Ir(111) with a quarter monolayer of O adsorbed at fcc hollows in a (2×2) pattern, surface Ir atom (bonded to H and 9 Ir; 1.2 Å below the adsorbate-free surface's top heavy atom; one of 3 alike) beside intact adsorbed AlEt3, θ = 0.98 nm⁻² / r²SCAN ΔSCF on r²SCAN+rVV10 geometries (remark: its lab check passed, but had no case like this; at best metastable, as a reacted form is lower) / Ir 4f7/2 core-electron binding energy (CEBE) from EF on a scale anchored to one measured line 60.25 eV / XPS chemical shift of Ir 4f7/2 from the substrate component -0.56 eV / Ir 4f7/2 CLS in the initial-state approximation, relative to the substrate peak -0.56 eV / final-state relaxation term in BE(Ir 4f7/2) − BE(substrate Ir 4f7/2) 0.00 eV